DFT results

| Formula | Space group | System | Theory | Lattice thermal conductivity along the c axis at 300 K (BTE, r2SCAN) [W m⁻¹ K⁻¹] | experiment |
|---|---|---|---|---|---|
| MgCd2Sb2 | P42/nmc | temperature: 300 | r2SCAN+rVV10 | 0.46 | - |
| Ga2Te5 | I4/m | temperature: 300 | r2SCAN+rVV10 | 4.24 | - |
| ordered Ga1.25Al0.75O3 | #1 | temperature: 300 | r2SCAN | 16.37 | - |
| spinel Co2MgO4 | - | temperature: 300, grain: 1000 | r2SCAN | 64.24 | - |
| ZnBe2S3 | I-4m2 | temperature: 300, grain: 20 | r2SCAN | 18.04 | - |
| BeO2Zn | #122 | temperature: 300 | r2SCAN | 23.48 | - |
| tetragonal BLiO2 | - | temperature: 300 | r2SCAN | 37.77 | - |
| HgLi2SnTe4 | #121 | temperature: 300 | r2SCAN+rVV10 | 0.93 | - |
| delafossite CuAlO2 | R-3m | temperature: 300 | r2SCAN | 72.04 | thermal conductivity 3.5 W/(m K) (delafossite, 298 K, bulk material) |
| B2CaO4(I) | - | temperature: 300 | r2SCAN | 2.12 | - |
| chalcopyrite P2SiZn | - | temperature: 300, grain: 20 | r2SCAN | 27.97 | - |
| MgSb2I2 | P-3m1 | temperature: 300 | r2SCAN+rVV10 | 0.55 | - |
| Ag2Cs2Cu2TaTe8V | #4 | temperature: 300 | r2SCAN+rVV10 | 0.42 | - |
| MgO3Zn2 | #36 | temperature: 300 | r2SCAN | 29.88 | - |
| wurtzite AlN | - | temperature: 300, grain: 20 | r2SCAN | 311.67 | thermal conductivity 180 W/(m K) (substrate ceramic) |
| NdRbTe2 | #166 | temperature: 300 | r2SCAN+rVV10 | 1.95 | - |
| BeCN2 | Cmc21 | temperature: 300 | r2SCAN | 138.96 | - |
| GeN2Zn | #115 | temperature: 300 | r2SCAN | 63.50 | - |
| Al4N4OZn | #160 | temperature: 300, grain: 20 | r2SCAN | 23.98 | - |
| Be2O4Si | #111 | temperature: 300 | r2SCAN | 126.14 | - |
| Ag2O3Pd | #155 | temperature: 300 | r2SCAN | 2.00 | - |
| kyanite (Al2SiO5) | P-1 | temperature: 300 | r2SCAN | 24.38 | thermal conductivity 17.4 W/(m K) (kyanite, polycrystal, 298 K) |
| C3N6Sc2 | #167 | temperature: 300 | r2SCAN | 6.29 | - |
| Mo10PbRe2S12Se4Th | #2 | temperature: 300 | r2SCAN | 1.00 | - |